Computed values

Task: estimate the DFT (PBEsol) result for tetragonal (P42/nmc) Hf0.5Zr0.5O2 with Y on 3.12% of the cation sites and F on 1.56% of the anion sites (stress-free, one quasi-random Zr16Hf15YO63F cell) (remark: the same calculation in r2SCAN+rVV10 missed its lab check; functionals disagree widely).
Answer: mean static permittivity (at fixed strain) 66.4, lowest principal static permittivity (at fixed strain) 19.3, middle principal static permittivity (at fixed strain) 87.0 and highest principal static permittivity (at fixed strain) 93.1

Q: What does detailed balance with unit sticking on r²SCAN+rVV10//rev-vdW-DF2 give for SiHI₃ on Co/Si-terminated CoSi₂(110) (remark: the same calculation in rev-vdW-DF2 missed its lab check on binding energies; some starts fell apart, so it may be short-lived)?
A: The log10 of the desorption rate constant in s⁻¹ (200 °C) is 5.2, the log10 of the desorption rate constant in s⁻¹ (300 °C) is 7.2 and the log10 of the desorption rate constant in s⁻¹ (400 °C) is 8.7.

Task: estimate the rev-vdW-DF2//r²SCAN+rVV10 result for the etch step *OH + *OH → *O + H2O(g) (H2O forming from OH and a neighbouring OH; once the site has reacted with 2 HCl) on clean rutile GeO₂(110) surface (cell area 1.07 nm²) (remark: not checked against measurements; sensitive to the slab's thickness; the initial surface may have a lower form).
Answer: activation barrier 2.07 eV and reverse barrier (from the adsorbed products) 0.78 eV

Task: estimate the r²SCAN ΔSCF on HSE06 geometries result for an O atom (bonded to 1 H at 0.96 Å, 1 Ga at 2.05 Å and 1 In at 2.07 Å; bonded to the added H; 0.9 Å into the amorphous InGaZnO4 from the interface) at interstitial H (charge +1; 0.6 Å into the amorphous InGaZnO4 from the interface) in a stack of a-SiO₂ on a-InGaZnO₄ (model 2) (remark: atoms' shifts narrowly missed their lab check; one small model of the interface; atoms move off their sites).
Answer: core-level O 1s binding-energy shift (relative to the mean line inside the amorphous InGaZnO4 without the defect) 1.75 eV

Task: estimate the r²SCAN ΔSCF result for a Zn atom (neighbours O at 1.90, 1.92 and 1.94 Å; nearest metal Zn at 2.77 Å; 2.52 Å from the defect) at an O vacancy (charge +2; the missing O was bonded to 2 In and 1 Zn; nearest metals In at 2.2 Å, In at 2.3 Å, Zn at 2.5 Å, Zn at 2.9 Å and Ga at 3.5 Å) in amorphous InGaZnO_x (In/Ga/Zn molar ratio 2/1/2) (remark: not checked against measurements; a learned potential made the glass; without the cell's charged background, about 0.2 eV higher per unit of positive charge).
Answer: core-level Zn 2p binding-energy shift (relative to its element's mean in the defect-free film) 1.17 eV

Q: What does DFT (r2SCAN) give for W substituting for Si at the (113) twin boundary in C54 TiSi2 (1.4 solute atoms per nm², with a the shortest axis and c the longest) (remark: not checked against measurements)?
A: The segregation energy from the same sort of site in bulk TiSi2 (negative if bound) (most stable site) is -1.81 eV.

Task: estimate the r²SCAN on HSE06 geometries result for the Y-Nb pair (Y_Hf–Nb_Hf) in monoclinic HfO₂ (#14) (charge +1, spin 1/2, about C1 symmetry, nucleus: O with 3 Hf at 2.03 to 2.16 Å, 2.74 Å from the atom with the most spin) (remark: in a test radical the isotropic part was over 25% off the all-electron value).
Answer: isotropic ¹⁷O hyperfine coupling a -14.1 MHz and axial ¹⁷O hyperfine coupling b (A∥ = a + 2b) -13.6 MHz

Q: What does r²SCAN with semicore states give for a Zn atom (bonded to 5 O at 1.97 to 2.44 Å) in amorphous GaZnO_x (Ga/Zn = 1/5) (pristine structure from quench run 7) (remark: such values missed their lab check; a learned potential made the glass)?
A: The quadrupole coupling C_Q of ⁶⁷Zn is 7.0 MHz.

Q: What does HSE06 on r²SCAN geometries give for a Ga atom (bonded to 4 O; 3.92 Å from the defect) at an O vacancy with one H 2.5 Å away (charge -1; as H on metal; the missing O was bonded to 1 Ga and 2 Zn; the metals nearest to the vacant site are Ga at 1.6 Å, Zn at 1.7 Å, Zn at 2.2 Å, Ga at 2.9 Å and Ga at 3.3 Å) in amorphous GaZnO_x (Ga/Zn = 1/1) (remark: such values missed their lab check; a learned potential made the glass; metals trap two of the electrons)?
A: The quadrupole coupling C_Q of ⁷¹Ga is -11.2 MHz.

Task: estimate the DFT (PBEsol) result for the band of the O-C stretch of CH3 bonded to O (one mode per cell) at the reacting site after the step O-H* + Hf(MeCp)2Me(OMe) → O-Hf(MeCp)Me(OMe)* + MeCpH on α-cristobalite SiO₂(101) slab bearing 4.9 single silanols (≡Si-OH) per square nanometer of surface (1.6 nm² surface cell) (remark: not checked against measurements; the product may have lower forms; rough, from few k-points).
Answer: infrared intensity (per cell, summed over both in-plane directions) 91 km/mol

Task: estimate the PBEsol ΔSCF on r²SCAN geometries result for the Zr-F pair (Zr_Y–F_O) in cubic Y₂O₃ (charge 0, on the Y site with 6 O at 2.25 to 2.33 Å, atom: F with 3 Y at 2.25 to 2.38 Å and 2 O at 2.80 to 2.86 Å, part of the defect) (remark: such values missed their lab check, which had only other elements; less sure, as charge may have moved towards the hole).
Answer: core-level F 1s binding-energy shift (relative to F on O's site at charge +1) -0.98 eV

Q: What does r²SCAN on r²SCAN+rVV10 geometries give for intact adsorbed SiMe2Cl2 on bare TiN(100) (coverage 0.86 per nm²) (remark: partly dissociated, with a bond stretched by over 18%; at best metastable, as a reacted form is lower)?
A: The work function with the adsorbate is 3.28 eV.

Task: estimate the DFT (r2SCAN) result for O diffusion along the Σ9 (114)[11̄0] symmetric tilt grain boundary in bcc Nb (remark: this method missed its lab check).
Answer: energy of the substitutional O above the most stable state of O there 0.50 eV and energy of the interstitial O above the most stable state of O there 0.00 eV

Q: What does HSE06-D3(BJ)//r²SCAN+rVV10 give for the reaction InCl(g) → InCl* (adsorption of a growth species) on clean InP(111)A-(2×2) surface (1.80 nm² supercell) (remark: not checked against measurements)?
A: The adsorption energy (negative if bound) is -1.27 eV.

Task: estimate the r²SCAN with semicore states result for a Zn atom (bonded to 5 O at 2.01 to 2.13 Å) in amorphous Ga-Zn oxide (Ga:Zn = 5:1) (defect-free, quenched sample 4) (remark: such values missed their lab check; a learned potential made the glass; the sign means little, as η is near 1).
Answer: quadrupole coupling C_Q of ⁶⁷Zn 8.9 MHz

Q: What does B3LYP-D4/C-PCM with 12 explicit outer waters give for aqueous [WO2F2(OH)2]³⁻ (octahedral, doublet)?
A: The mean bond length from W to F is 2.121 Å, the mean bond length from W to oxo is 1.825 Å, the mean bond length from W to hydroxide is 2.052 Å, the number of hydrogen bonds donated to the outer waters is 0.00 and the number of hydrogen bonds accepted from the outer waters is 10.

Task: estimate the r²SCAN+rVV10 result for a Cl atom (in Cl3W; bonded to W, and to 3 Ta of the surface; one of 3 alike) of the adsorbed product of the step WCl4* → WCl3* + Cl* (earlier: WCl5 dissociates at its bond to Cl) on clean Ta(110) (adsorption density 0.81 nm⁻²) (remark: the product may have lower forms).
Answer: bond length Cl-W 2.54 Å, shortest bond length Cl-Ta (to the surface) 2.61 Å, longest bond length Cl-Ta (to the surface) 2.83 Å and height above the adsorbate-free surface's top heavy atom 2.0 Å

Task: estimate the PBE0-D3(BJ)//ωB97X-D3(BJ) result for the gas-phase oxidative addition CuCp + H2O → CuHCp(OH) (remark: the same calculation in ωB97M-V missed its lab check on transition metals' reaction enthalpies).
Answer: reaction enthalpy at 298 K 58.8 kJ/mol

Q: What does rev-vdW-DF2 give for the band of the N-H stretch of NH bonded to three Mo (one mode per cell) at the reacting site after the step NH2* → NH* + H* (earlier: NH2 is adsorbed alone) on clean Mo(110) (1.1 nm² surface cell) (remark: such values missed their lab check in r2SCAN+rVV10; the product may have lower forms)?
A: The harmonic wavenumber is 3349 cm-1.

Task: estimate the r²SCAN + one-dimensional multiphonon theory with HSE06 coupling result for a vacancy of La in rhombohedral LaAlO3 (R-3c) (net spin 1 μB at charge -2 and 0 μB at charge -3) (remark: depends on the cell's size; near or past the s-wave limit, so it only shows fast capture; such values missed their lab check badly, and real capture can be far faster).
Answer: direct multiphonon capture cross-section at 300 K (hole capture at charge -3) 2.6e-14 cm²

Task: estimate the optB88-vdW//rev-vdW-DF2 result for HCHO adsorbed on Ru(0001) precovered with 2.9 tmm per nm² (1.02 nm² cell, tmm: trimethylenemethane) (remark: the same calculation in rev-vdW-DF2 missed its lab check on clean surfaces).
Answer: adsorption energy (negative if bound) -0.97 eV and change in adsorption energy from the clean surface (positive if weaker) 0.39 eV

Q: What does DFT (r2SCAN) give for O substituting for N near the interface of SiO₂ on Si₃N₄ (0.4 Å into the amorphous Si3N4 from interface 2, at a site bonded to 3 Si, Fermi level at the VBM of amorphous Si3N4, against O2 molecules and N2 molecules) (remark: one site in one model; not checked against measurements)?
A: The formation energy (charge +1) is -3.12 eV.

Q: What does RPBE//r²SCAN+rVV10 give for the reaction O-H* + Ta(NMe2)5 → O-Ta(NMe2)4* + HNMe2 (first ligand exchange) on amorphous InGaZnO4 with 6.9 OH per nm² (1.16 nm² cell) (remark: r2SCAN+rVV10 missed its lab check on barriers; a barrierless path may exist; crowded by its periodic images; one patch of a glass that a learned potential made; other bonds change too; the saddle may be that of another motion)?
A: The reverse barrier (from the adsorbed products) is 1.49 eV.

Q: What does HSE06 on r²SCAN geometries give for an O atom (bonded to 3 In; 3.67 Å from the defect) at an O vacancy holding one H (charge -1; as H on metal; the missing O was bonded to 4 In; nearest metals In at 2.0 Å, In at 2.5 Å, In at 2.5 Å, Ga at 2.7 Å and In at 3.2 Å) in amorphous In-Ga-Zn oxide (In:Ga:Zn = 10:1:1) (remark: such values missed their lab check; a learned potential made the glass; it may ionize in a larger cell; metals trap two of the electrons, and in HSE06 such forms are almost never as stable as charge +1; includes a lasting rearrangement of the glass)?
A: The quadrupole coupling C_Q of ¹⁷O is 4.60 MHz.

Task: estimate the transition-state theory on HSE06-D3(BJ)//r²SCAN+rVV10 with a ωB97M-V cluster correction result for the etch step (*Ge)GeBr3 + F(g) → *Ge• + GeBr3F(g) (F• breaking the last Ge-Ge back bond; once the site has reacted with 2 Br2) on Ge(100) 2×1 with both atoms of every dimer bearing one Br (1.28 nm² supercell) (remark: r2SCAN+rVV10 missed its lab check on barriers; includes the strain of a crowded layer; semilocal DFT tends to lower or remove radicals' barriers).
Answer: log10 of the rate constant of crossing the barrier in s⁻¹ (from the adsorbed state, 25 °C) 10.9, log10 of the rate constant of crossing the barrier in s⁻¹ (from the adsorbed state, 250 °C) 11.5 and log10 of the rate constant of crossing the barrier in s⁻¹ (from the adsorbed state, 600 °C) 11.8

Task: estimate the r²SCAN on r²SCAN+rVV10 geometries result for a surface O atom (bonded to 4 La; 1.0 Å below the adsorbate-free surface's top heavy atom) beside reacted Si2H6 (split into SiH3 (on O) and SiH3 (on La)) on bare (0001)-oriented slab of hexagonal La₂O₃ (adsorption density 0.83 nm⁻²) (remark: other products may be lower; a little less sure, as it converged slowly).
Answer: Bader charge of O (with the core hole, counting its charge) -0.85 e

Q: What does DFT (r2SCAN) give for a Ga atom (with a share of the trapped electrons; neighbours O at 1.85, 1.95 and 2.01 Å; nearest metal In at 2.55 Å; 2.34 Å from the defect) at an O vacancy holding one H (charge -1; as H on metal; the missing O was bonded to 2 In, 1 Ga and 1 Zn; nearest metals In at 1.7 Å, Zn at 2.2 Å, Ga at 2.3 Å, In at 3.1 Å and Ga at 3.4 Å) in amorphous InGaZnO_x (In/Ga/Zn molar ratio 2/3/1) (remark: a learned potential made the glass; it may ionize in a larger cell; metals trap two of the electrons, and in HSE06 such forms are almost never as stable as charge +1)?
A: The gain of s electrons in the atom's sphere (relative to the same atom without the defect) is 0.13.

Q: What does ωB97M-V/SMD//B3LYP-D4 with no outer waters and a literature proton hydration energy give for the aqueous redox pair [Cu(C₄H₂O₄)(H₂O)₃] / [Cu(C₄H₂O₄)(H₂O)₂]⁻ + H₂O (ligand, in any protonation state: maleate) (remark: this method missed its lab check; the method's mean absolute error on like measurements is 0.49 V)?
A: The standard reduction potential vs SHE is 0.21 V.

Task: estimate the hybrid DFT (HSE06) result for missing N atom near the interface of an Al₂O₃ film on GaN(0001) (N-face GaN(0001̄)/Al₂O₃, interface no. 2, 0.9 Å on the GaN side) (remark: one site in one model; a metastable level; a lower state of another sort isn't counted; this method missed its lab check).
Answer: transition level above valence band of GaN (+3/+2) 0.83 eV

Q: What does ωB97M-V/SMD//B3LYP-D4 give for the breaking of the germanium–germanium bond in Ge(GeH₃)₂(OH)-GeH₃ (a molecular model of germanium) by the OH⁻ anion with the N(CH₃)₄⁺ cation in water (adduct-free direct pathway, 1 M etchant as a preformed complex, 3 added explicit waters) (remark: this method missed its lab check; ωB97M-V's barriers for Ge and SiGe are far above those from measured etch rates)?
A: The gas-phase electronic part of the Gibbs energy barrier at 25 °C is -25.8 kJ/mol, the continuum solvation part of the Gibbs energy barrier at 25 °C is 42.7 kJ/mol, the zero-point part of the Gibbs energy barrier at 25 °C is -2.9 kJ/mol, the thermal enthalpy part of the Gibbs energy barrier at 25 °C is -0.7 kJ/mol and the entropic (-TΔS) part of the Gibbs energy barrier at 25 °C is 60.1 kJ/mol.

Q: What does DFT (r2SCAN) give for missing O atom near the interface of a SiO₂ film on GaN(11̄00) (mixed Ga/Si coordination (1 Ga, 1 Si), 0.7 Å inside a-SiO₂ from interface 1) (remark: one site in one model; the same calculation in HSE06 missed its lab check)?
A: The transition level above valence band of GaN (+1/0) is 0.67 eV.

Task: estimate the PBEsol ΔSCF on r²SCAN geometries result for the vacancy-Ta pair (V_Zr–Ta_Hf) in ordered Hf₀.₅Zr₀.₅O₂ (#7) (polar orthorhombic phase, Hf and Zr in alternate (001) planes, charge -3, atom: O with 1 Hf at 1.97 Å and 1 Zr at 1.97 Å, 2.2 Å from the defect) (remark: such values missed their lab check).
Answer: core-level O 1s binding-energy shift (relative to the same site in the perfect crystal) -1.23 eV and core-level O 1s binding-energy shift (relative to the mean over O's sites in the perfect crystal) -1.45 eV